Calculated properties

crystal, space group, method, remark, energy of formation [eV/atom], measured
Sc2IrCrO8, Cmmm, r²SCAN, -, -2.32, -
MgZnSiO4, Imma, r²SCAN, -, -2.53, -
Ca4Pt3, R-3m, PBEsol, -, -0.78, -
Ca2Zn7Ga, P-4m2, r²SCAN, -, -0.28, -
Cu4Ni2SiGeO10, Cm, r2SCAN+rVV10, doubtful: it includes the strain energy of another functional's geometry, -1.39, -
ScInAl2N4, R-3m, HSE06, doubtful: it includes the strain energy of another functional's geometry, -1.04, -
calcium zirconium trioxide, R3c, MACE-MPA-0+D3(BJ) (machine-learned potential), -, -3.49, CaZrO3 (Pnma): formation enthalpy -1766.9 kJ/mol (298 K)
ZrWCoSi2, I-4m2, rVV10, doubtful: it includes the strain energy of another functional's geometry, -0.26, -
Ni2CuAl2, P3m1, vdW-DF2, doubtful: it includes the strain energy of another functional's geometry, -0.34, -
NbVMo2B4, Amm2, PBEsol, -, -0.72, -
SrB2C2, P4/mbm, HSE06, doubtful: it includes the strain energy of another functional's geometry, -0.32, -
SnTe5, Cmcm, rev-vdW-DF2, -, 0.06, -